calcium beryllium arsenide (Ca₂BeAs₂) (Ibam), H interstitial (Hᵢ); the study of a defect (r2SCAN+rVV10, against HSE06's band edges); defect formation enthalpy at mid-gap EF under the growth conditions most favourable to the defect 1.48 eV
wurtzite aluminium arsenide (P6₃mc), H interstitial (Hᵢ); the study of a defect (r2SCAN+rVV10, against HSE06's band edges); defect formation enthalpy at mid-gap EF under the growth conditions most favourable to the defect 1.82 eV
lead gallium sulfide (PbGa₂S₄) (Fddd), Zn substituting for Ga (Zn_Ga); the study of a defect (r2SCAN+rVV10, against HSE06's band edges); defect formation enthalpy at mid-gap EF under the growth conditions most favourable to the defect 0.09 eV
calcium bismuth iodide (Ca₄BiI₅) (C2/m), H interstitial (Hᵢ); the study of a defect (r2SCAN+rVV10, against HSE06's band edges); defect formation enthalpy at mid-gap EF under the growth conditions most favourable to the defect 1.24 eV; H⁺ interstitial formation energy at the valence band edge 0.92 eV
Zn3Te2Se (Cc), Sb on Te's site; the study of a defect (r2SCAN+rVV10, against HSE06's band edges, with one trapped carrier's self-interaction removed); defect formation enthalpy at mid-gap EF under the growth conditions most favourable to the defect 0.26 eV
chalcopyrite lithium aluminum ditelluride, Sb substituting for Te (Sb_Te); the study of a defect (r2SCAN+rVV10, against HSE06's band edges); defect formation enthalpy at mid-gap EF under the growth conditions most favourable to the defect 0.98 eV
Ag₂S (disilver sulfide) (Cmcm), H interstitial (Hᵢ); the study of a defect (r2SCAN, against HSE06's band edges); defect formation enthalpy at mid-gap EF under the growth conditions most favourable to the defect 1.43 eV
CH (P3̄m1), B substituting for C (B_C); the study of a defect (r2SCAN+rVV10, against HSE06's band edges); defect formation enthalpy at mid-gap EF under the growth conditions most favourable to the defect 1.66 eV